Computed values

Q: What does revPBE+D3(BJ) give for magnesium zinc cadmium oxide (MgZn<sub>2</sub>Cd<sub>3</sub>O<sub>6</sub>) in C2, no. 5?
A: The effective mass of electrons is 0.12 m_0.

Q: What does PBEsol give for yttrium scandium indium nitride (YScIn<sub>2</sub>N<sub>4</sub>) in Pmm2, no. 25?
A: The effective mass of electrons is 0.22 m_0.

Task: estimate the r²SCAN+D3(BJ) result for a sheet of hafnium zirconium tin sulfide (HfZr<sub>2</sub>SnS<sub>8</sub>) in Cm, no. 8 (1L).
Answer: effective mass of electrons 0.39 m_0

Q: What does PBE give for a sheet of ordered WSe<sub>1.5</sub>Te<sub>0.5</sub> in C2/m, no. 12 (thickness of 2 layers)?
A: The effective mass of electrons is 0.64 m_0.